Calculated properties

Compound & Symmetry & Theory & Energy of formation [eV/atom] \\
\hline
MgNi$_4$Zn$_8$ & I4/mmm & r²SCAN & -0.2 \\
U$_3$Fe$_2$Si$_7$ & Cmmm & r²SCAN & -0.4 \\